With MACE-MPA-0 (machine-learned potential), we obtain for the point defect In_Sn (4-fold site) in tetragonal Sr2Zn4GaSn3 intermetallic (P-4m2) (1 in every 12 substituted) a substitution energy of 0.11 eV.
With DFT-r2SCAN, we obtain for the (0001) surface of Mg3YZn3 (P63/m) (9.1 Å film) an average nearest-neighbor distance of 2.693 Å, a film thickness t from the outermost nuclear positions of 7.431 Å and a shortest interatomic distance of 2.540 Å.
With DFT-HSE06, we obtain for the point defect Ti_V in zircon-type BiVO4 (1 in every 6 substituted) a calculated widest gap in the density of states around E_F of 3.210 eV and a calculated energy separation between the highest filled and lowest empty states of 0.000 eV.
With r²SCAN+D3(BJ), we obtain for the point defect V_I^{×} (site 3 of 4) in monoclinic zirconium iodide ZrI4 (C2/c) (zirconium-rich, 40 atoms/cell) a defect formation enthalpy ΔH_f of 1.23 eV.
Calculations on orthorhombic Au2GaSn2 intermetallic (Cmc21) with MGGAC yield a N(E) within ~0.2 eV of E_F of 0.240 states/eV per atom.
Calculations on monoclinic Mo3VSe5Te3 (Pm) with r²SCAN+D3(BJ) yield a formation enthalpy of -0.57 eV per atom.
With DFT-PBEsol, we obtain for triclinic indium aluminum arsenide In5AlAs6 (P-1) a N(E) within ~0.4 eV of E_F of 0.485 states/eV per atom.
With DFT (LDA), we obtain for the point defect Te_Ga^{×} (site 1 of 2) in tetragonal indium gallium telluride In5Ga3Te8 (I4/mmm) (32-atom host supercell, chemical potentials taken from the elemental phases) (remark: doubtful: it includes the strain energy of another functional's geometry) a defect formation enthalpy ΔH_f of 0.20 eV.
Calculations on a (100) slab of monoclinic Fe4Pt2Pd3 intermetallic (C2/m) (thickness t = 8.0 Å) with DFT (LDA) yield a total magnetic moment per atom of 1.54 Bohr magnetons per atom.
With DFT-r2SCAN, we obtain for ScCo4Sn2Ge4 (I-42m) a N(E) within ~0.4 eV of E_F of 0.486 states/eV per atom.
With DFT-r2SCAN, we obtain for the (110) orthorhombic magnesium zinc sulfide MgZnS2 surface (Pmn21) (thickness t = 10.1 Å) an ionization energy of 6.37 eV.
With WC, we obtain for the (100) surface of BeGeN2 (Pna21) (12.9 Å film) an ionization energy of 5.39 eV.
Calculations on the point defect Cu_Au (next to 8 Au and 4 Mo) in tetragonal MoNiAu2 intermetallic (P4mm) (1 in every 16 substituted) with HSE12s (remark: doubtful: the cells may differ in a second way, such as a distortion that only some of them made, so their differences needn't come from the stated change) yield a N(E) within ~0.4 eV of E_F of 0.450 states/eV per atom.
With HISS, we obtain for the point defect Te_S^{×} (site 3 of 3) in a sheet of Hf2S3Te (periodic cell with 36 atoms) a calculated widest gap in the density of states around E_F of 0.768 eV and a calculated energy separation between the highest filled and lowest empty states of 0.768 eV.
Calculations on the point defect V_Nb^{×} in a sheet of niobium bromide Nb3Br8 (bromine-rich, 33 atoms/cell) with DFT-r2SCAN yield a defect formation enthalpy ΔH_f of -2.69 eV.
Calculations on the point defect Ca_Mg (site 2 of 2) in trigonal magnesium scandium oxide Mg3Sc9O2 (P-3m1) (1 in every 6 substituted) with DFT-r2SCAN yield a substitution energy of 1.88 eV.